First-principles data

cubic Laves phase HfZn2 (ε_biax = +1.6% in the (001) plane, all other strains zero) was studied in GGA-PBEsol, where its electronic density of states near the Fermi level (within about 0.2 eV) equals 1.136 states/eV per atom, its direction-averaged Drude plasma frequency equals 3.908 eV, its intraband plasma energy for polarisation parallel to the basal plane equals 4.007 eV, its ωp ∥ c equals 3.700 eV, its direction-averaged ρλ equals 9.364 10⁻¹⁶ Ω m² and its basal-plane ρλ equals 8.694 10⁻¹⁶ Ω m².